Computed values

Crystal	System	Method	Remark	NQCC C_Q for Ga-71 [MHz]	EFG asymmetry parameter η
In-Ga-Zn oxide (amorphous, 5:1:6 metal atomic ratio)	Ga atom (bonded to 4 O at 1.81 to 1.90 Å), defect-free, quenched sample 1	r²SCAN	such values missed their lab check; a learned potential made the glass	19.8	0.30